Calculated properties

According to vdW-DF2, MeSO3H adsorbed on bare TiN(100) (coverage 0.86 per nm², intact) (remark: at best metastable, as a reacted form is lower in r2SCAN+rVV10) has a shortest O-Ti bond length between adsorbate and surface of 2.45 Å. At the optB88-vdW level, acetylacetone (enol) adsorbed on bare C54-TiSi2(001) (coverage 0.64 per nm², intact) (remark: the thin slab distorts; the surface is metastable, as it has a lower form) shows a shortest O-Ti bond length between adsorbate and surface of 1.88 Å. At the r²SCAN+rVV10 level, SO2 adsorbed on the clean anatase TiO2(101) surface (coverage 0.86 per nm², intact) shows a shortest O-Ti bond length between adsorbate and surface of 2.09 Å, a shortest S-O bond length between adsorbate and surface of 1.66 Å and a largest change in S–O bond distance upon adsorption of 0.084 Å. At the vdW-DF2 level, O2 on clean Ti(0001) (coverage 0.84 per nm², reacted: split into 2 × O (on Ti), 1 O-O bond opened) shows a shortest O-Ti bond length between adsorbate and surface of 1.94 Å. According to rev-vdW-DF2, CH3O adsorbed on Ti5Si3(0001) exposing both Si and Ti atoms (remark: the program warned about an electronic state) has a minimum adsorbate–surface O–Ti distance of 2.10 Å, a C–H bond length in the adsorbate of 1.10 Å and a C–O bond length in the adsorbate of 1.44 Å. According to r²SCAN+rVV10, atomic O adsorbed on the clean TiC(100) surface (coverage 0.82 per nm²) has a shortest O-Ti bond length between adsorbate and surface of 2.10 Å and a shortest O-C bond length between adsorbate and surface of 1.35 Å.